MgSe2 (Pnnm, no. 58)
functional: r²SCAN+SOC
valence spin splitting: 0.00 meV
valence spin splitting coefficient α: 0.00 eV Å
conduction spin splitting: 0.00 meV
conduction spin splitting coefficient α: 0.00 eV Å